DFT results

Compound, Space group, Functional, Correction by diffusion Monte Carlo to the cohesive energy [eV per atom]
BBaS3, P2_1/c, "diffusion Monte Carlo on cohesion (with LDA's fixed nodes, against r2SCAN)", -0.10